First-principles data

DFT (r2SCAN) gives Lu₃ScZr₂ (space group P6̄2m) a mass per unit volume of 7.990 g/cm^3, an average distance from each atom to its closest neighbor of 3.273 Å, an a-axis lattice constant of 5.856 Å, a unit-cell parameter c of 5.265 Å and a Lu-site bond length averaged over the 12 nearest neighbours of 3.329 Å.
DFT (PBEsol) gives LaNSc₂ (space group R3̄m) a mass per unit volume of 5.062 g/cm^3, an average distance from each atom to its closest neighbor of 2.477 Å, an a-axis lattice constant of 3.239 Å, a unit-cell parameter c of 26.30 Å and a La-site bond length averaged over the 12 nearest neighbours of 3.465 Å.
DFT (r2SCAN) predicts that ordered Mg₀.₂₅Cd₀.₂₅Hg₀.₅Te (space group P3m1) has a mass per unit volume of 6.208 g/cm^3, an average distance from each atom to its closest neighbor of 2.829 Å, an a-axis lattice constant of 4.627 Å, a unit-cell parameter c of 15.12 Å and a Te-site bond length averaged over the 4 nearest neighbours of 2.834 Å.
DFT (r2SCAN) gives Al₄CuIr₃ (space group P4/mmm) a mass per unit volume of 11.65 g/cm^3, an average distance from each atom to its closest neighbor of 2.581 Å, an a-axis lattice constant of 4.251 Å, a unit-cell parameter c of 5.902 Å and an Ir-site bond length averaged over the 8 nearest neighbours of 2.591 Å.
hybrid DFT (HSE06) predicts that GaN₆Sc₅ (space group Pmmm) has a mass per unit volume of 4.758 g/cm^3, an average distance from each atom to its closest neighbor of 2.207 Å, an a-axis lattice constant of 3.145 Å, a lattice parameter b of 4.474 Å, a unit-cell parameter c of 9.388 Å and a Ga-site bond length averaged over the 6 nearest neighbours of 2.195 Å.
DFT (r2SCAN) predicts that AlAsGa₄In₂Sb₆ (space group Cm) has a mass per unit volume of 5.367 g/cm^3, an average distance from each atom to its closest neighbor of 2.631 Å, an a-axis lattice constant of 31.30 Å, a lattice parameter b of 4.377 Å, a unit-cell parameter c of 6.179 Å and a β (conventional cell) of 101.4 degrees.
r2SCAN+D3(BJ) gives O₂Zr (space group R3̄m) a mass per unit volume of 5.038 g/cm^3, an average distance from each atom to its closest neighbor of 2.112 Å, an a-axis lattice constant of 3.271 Å, a unit-cell parameter c of 39.45 Å and an O-site bond length averaged over the 3 nearest neighbours of 2.112 Å. In the lab, O2Zr (phase not stated) shows a density of 6.1 g/cm³ (structural zirconia ceramic).
DFT (r2SCAN) gives Bi₂GeMg (space group I4̄2d) a mass per unit volume of 6.236 g/cm^3, an average distance from each atom to its closest neighbor of 2.783 Å, an a-axis lattice constant of 6.608 Å, a unit-cell parameter c of 12.56 Å and a Bi-site bond length averaged over the 4 nearest neighbours of 2.816 Å.
DFT (r2SCAN) gives Cu₃Li₅ (space group P4/mmm) a mass per unit volume of 3.354 g/cm^3, an average distance from each atom to its closest neighbor of 2.612 Å, an a-axis lattice constant of 2.648 Å, a unit-cell parameter c of 15.91 Å and a Li-site bond length averaged over the 12 nearest neighbours of 2.758 Å.
DFT (r2SCAN) gives ordered Ba₀.₅Sr₀.₅Cu (space group P4/mmm) a mass per unit volume of 5.184 g/cm^3, an average distance from each atom to its closest neighbor of 3.273 Å, an a-axis lattice constant of 3.848 Å, a unit-cell parameter c of 7.614 Å and a Cu-site bond length averaged over the 14 nearest neighbours of 3.543 Å.
DFT (r2SCAN) gives LuCdPO (space group R-3m) a mass per unit volume of 7.854 g/cm^3, an average distance from each atom to its closest neighbor of 2.327 Å, an a-axis lattice constant of 3.982 Å, a unit-cell parameter c of 30.89 Å and a Cd-site bond length averaged over the 7 nearest neighbours of 2.778 Å.
hybrid DFT (HSE06) gives AgF₆Rb₂Rh (space group Fm3̄m) a mass per unit volume of 4.870 g/cm^3, an average distance from each atom to its closest neighbor of 2.251 Å, an a-axis lattice constant of 8.776 Å and an Ag-site bond length averaged over the 6 nearest neighbours of 2.405 Å.
DFT (r2SCAN) predicts that ordered Ca₀.₂₅Ba₀.₇₅ (space group Fm3̄m) has a mass per unit volume of 3.192 g/cm^3, an average distance from each atom to its closest neighbor of 4.243 Å, an a-axis lattice constant of 9.798 Å and a Ba-site bond length averaged over the 8 nearest neighbours of 4.243 Å.
DFT (r2SCAN) gives SrLaAg2Sn2 (space group P-3m1) a mass per unit volume of 6.774 g/cm^3, an average distance from each atom to its closest neighbor of 3.010 Å, an a-axis lattice constant of 4.837 Å, a unit-cell parameter c of 8.223 Å and a Sn-site bond length averaged over the 3 nearest neighbours of 2.794 Å.
DFT (r2SCAN) predicts that Zn5SSe4 (space group I-4) has a mass per unit volume of 5.080 g/cm^3, an average distance from each atom to its closest neighbor of 2.396 Å, an a-axis lattice constant of 8.868 Å, a unit-cell parameter c of 5.609 Å and a Zn-site bond length averaged over the 4 nearest neighbours of 2.430 Å.
DFT (r2SCAN) predicts that Au₂PdZn (space group I4̄m2) has a mass per unit volume of 14.80 g/cm^3, an average distance from each atom to its closest neighbor of 2.811 Å, an a-axis lattice constant of 4.019 Å, a unit-cell parameter c of 7.860 Å and a Pd-site bond length averaged over the 12 nearest neighbours of 2.821 Å.